| Crystal | Symmetry | Case | Theory | Remark | Mean distance to the nearest neighbour [Å] | Distance between the film's outermost nuclei [Å] | Shortest distance between two atoms [Å] |
|---|---|---|---|---|---|---|---|
| Bi | P63/mmc | (10-10) surface, 9.3 Å film | r2SCAN | - | 2.993 | 6.196 | 2.910 |
| calcium hafnium zirconium nitride Ca3HfZr2N6 | #12 | (100) surface plane, 14.1 Å film | HSE06 | - | 2.244 | 12.01 | 2.088 |
| Mg3SSe2 (100) surface | #71 | 9.5 Å film | HSE06 | - | 2.567 | 7.801 | 2.459 |
| Pt5Zn4Ga | P4/mmm | (110) surface, 8.0 Å film | r2SCAN | - | 2.606 | 7.025 | 2.493 |
| hafnium molybdenum carbide Hf2Mo2C3 | #12 | (110) surface plane, 9.0 Å film | r2SCAN | - | 2.109 | 8.108 | 2.023 |
| potassium niobium chloride K2NbCl6 | #164 | (0001) surface plane, 11.3 Å film | r2SCAN | - | 2.619 | 8.599 | 2.405 |
| lanthanum selenide La2Se3 | #167 | (0001) surface plane, 6.5 Å film | HSE06 | - | 2.825 | 4.569 | 2.781 |
| copper nickel oxide Cu2NiO3 | #59 | (010) surface plane, 4.7 Å film | PBEsol | not the ground state | 1.979 | 2.837 | 1.974 |